Task: estimate the r2SCAN result for monoclinic Ca3Pd4In7 intermetallic in C2/m.
Answer: average Bader volume of Ca 14.7 Å³, average Bader volume of Pd 25.6 Å³ and average Bader volume of In 24.0 Å³

Q: What does r2SCAN+U give for rhombohedral barium neodymium manganese oxide (Ba4NdMn3O12) in R-3m?
A: The average Bader volume of Ba is 23.1 Å³, the average Bader volume of Nd is 15.6 Å³, the average Bader volume of Mn is 6.5 Å³ and the average Bader volume of O is 13.4 Å³.

Task: estimate the r2SCAN result for ZrNbO4 in Cmmm.
Answer: average Bader volume of Zr 10.1 Å³, average Bader volume of Nb 10.6 Å³ and average Bader volume of O 13.5 Å³

Q: What does r2SCAN give for tetragonal Sc2Cu2In intermetallic in P4/mbm?
A: The average Bader volume of Sc is 11.6 Å³, the average Bader volume of Cu is 20.1 Å³ and the average Bader volume of In is 26.1 Å³.

Task: estimate the r2SCAN result for orthorhombic palladium germanide (Pd3Ge) in Immm.
Answer: average Bader volume of Pd 15.8 Å³ and average Bader volume of Ge 12.5 Å³

Q: What does r2SCAN give for tetragonal ruthenium zinc silicide (Ru2ZnSi2) in P4/mbm?
A: The average Bader volume of Ru is 16.5 Å³, the average Bader volume of Zn is 12.4 Å³ and the average Bader volume of Si is 11.2 Å³.

Q: What does r2SCAN give for trigonal zirconium nickel germanide (Zr2Ni6Ge) in P-3m1?
A: The average Bader volume of Zr is 13.3 Å³, the average Bader volume of Ni is 13.0 Å³ and the average Bader volume of Ge is 14.6 Å³.

Q: What does r2SCAN give for orthorhombic CuGe3P4 in Pmn21?
A: The average Bader volume of Cu is 14.3 Å³, the average Bader volume of Ge is 17.0 Å³ and the average Bader volume of P is 22.6 Å³.

Task: estimate the r2SCAN result for orthorhombic ScCoAl intermetallic in Amm2.
Answer: average Bader volume of Sc 11.5 Å³, average Bader volume of Co 19.6 Å³ and average Bader volume of Al 15.6 Å³

Task: estimate the r2SCAN result for CaMg3Rh in P21/m.
Answer: average Bader volume of Ca 15.3 Å³, average Bader volume of Mg 17.1 Å³ and average Bader volume of Rh 47.2 Å³

Task: estimate the r2SCAN result for orthorhombic copper zirconium vanadium sulfide (CuZrVS4) in Imma.
Answer: average Bader volume of Cu 13.7 Å³, average Bader volume of Zr 12.3 Å³, average Bader volume of V 9.9 Å³ and average Bader volume of S 24.0 Å³

Task: estimate the r2SCAN result for tetragonal La5Ir3 intermetallic in P4/ncc.
Answer: average Bader volume of La 24.0 Å³ and average Bader volume of Ir 32.4 Å³

Q: What does r2SCAN+U give for tetragonal nickel platinum niobium oxide (NiPtNbO6) in P42nm?
A: The average Bader volume of Ni is 8.6 Å³, the average Bader volume of Pt is 11.7 Å³, the average Bader volume of Nb is 9.0 Å³ and the average Bader volume of O is 11.7 Å³.

Q: What does r2SCAN+U give for monoclinic strontium lanthanum iron oxide (SrLaFe2O6) in P21/m?
A: The average Bader volume of Sr is 15.5 Å³, the average Bader volume of La is 17.2 Å³, the average Bader volume of Fe is 6.9 Å³ and the average Bader volume of O is 11.9 Å³.

Task: estimate the r2SCAN result for MnAuGa in P-6m2.
Answer: average Bader volume of Mn 12.5 Å³, average Bader volume of Au 21.8 Å³ and average Bader volume of Ga 15.3 Å³

Task: estimate the r2SCAN result for orthorhombic calcium lanthanum platinum silicide (CaLaPtSi3) in Fmmm.
Answer: average Bader volume of Ca 13.8 Å³, average Bader volume of La 21.9 Å³, average Bader volume of Pt 29.6 Å³ and average Bader volume of Si 21.0 Å³